DFT results

HfTi4C5 (space group C2/m) by rev-vdW-DF2 (remark: doubtful: it includes the strain energy of another functional's geometry) → ΔHf -0.99 eV per atom